Formula & Space group & Theory & Electron effective mass [m_e] \\
\hline
In$_{2}$BrCl & Amm2 & r2SCAN+rVV10 & 0.26 \\
La2ZnSnO6 & R-3 & DFT (r2SCAN) & 0.56 \\
Fr2K2OI2 & I4/mmm & r2SCAN+rVV10 & 0.33 \\
NaLa$_{5}$Se$_{8}$ & I$\bar{4}$ & r2SCAN+rVV10 & 0.77 \\
Cs$_{3}$AgMg$_{2}$Br$_{8}$ & P$\bar{3}$m1 & r2SCAN+rVV10 & 0.42 \\
Ag$_{2}$PbSnF$_{8}$ & P2/m & DFT (r2SCAN) & 0.95 \\
K₃Sc₂Te₆U & C2/m & r2SCAN+rVV10 & 0.74 \\
Li2Mg3Si2 & R3m & DFT (r2SCAN) & 0.32 \\
C$_{12}$H$_{15}$ClFN & P2$_{1}$ & r2SCAN+rVV10 & 3.60 \\
Cs$_{3}$RbRu$_{2}$O$_{8}$ & P$\bar{3}$m1 & DFT (r2SCAN) & 18.00 \\
C$_{4}$H$_{4}$N$_{2}$O$_{3}$ & P2$_{1}$/c & r2SCAN+rVV10 & 3.60 \\
TlLaI & P$\bar{3}$m1 & r2SCAN+rVV10 & 0.86 \\
Mn$_{3}$Sn$_{3}$Te$_{2}$O$_{16}$ & Cm & r2SCAN+U & 3.20 \\
YCrCl$_{6}$ & C2 & r2SCAN+U+rVV10 & 4.40 \\
Cu$_{2}$CdI$_{2}$Br$_{2}$ & P2 & r2SCAN+rVV10 & 0.26 \\
Cs$_{2}$Pt$_{3}$S$_{4}$ & Fmmm & r2SCAN+rVV10 & 1.30 \\
Sr$_{3}$Fe$_{2}$MoO$_{9}$ & P$\bar{3}$m1 & r2SCAN+U & 1.90 \\
Cs4OsO6 & R-3c & DFT (r2SCAN) & 3.60 \\
Ba$_{2}$Sr$_{2}$P$_{2}$O & I4/mmm & r2SCAN+rVV10 & 0.29 \\
CuTaF$_{6}$ & C2/m & r2SCAN+rVV10 & 5.40 \\
NiP$_{4}$O$_{12}$ & C2/c & r2SCAN+U & 15.00 \\
TlHgF6 & P-1 & r2SCAN+rVV10 & 11.00 \\
CsBeF$_{3}$ & Pnma & DFT (r2SCAN) & 0.53 \\
Cs$_{5}$TlF$_{6}$ & C2/m & DFT (r2SCAN) & 1.90 \\
La$_{2}$ZnPtO$_{6}$ & R$\bar{3}$ & DFT (r2SCAN) & 1.20 \\
Sr$_{2}$Bi$_{2}$O$_{2}$Te$_{3}$ & C2/m & r2SCAN+rVV10 & 0.35 \\
KAg2UCl8 & P-1 & r2SCAN+U & 11.00 \\
Na$_{2}$SrCaCl$_{6}$ & R3 & r2SCAN+rVV10 & 0.44 \\
Na3AgPu2S6 & C2/m & DFT (r2SCAN) & 11.00 \\
Rb$_{2}$CoSe$_{2}$ & Ibam & r2SCAN+rVV10 & 11.00 \\
C$_{12}$H$_{23}$BrO$_{3}$ & P$\bar{1}$ & r2SCAN+rVV10 & 2.20 \\
SBN50 (BaSrNb$_{4}$O$_{12}$) & P4/mmm & DFT (r2SCAN) & 0.45 \\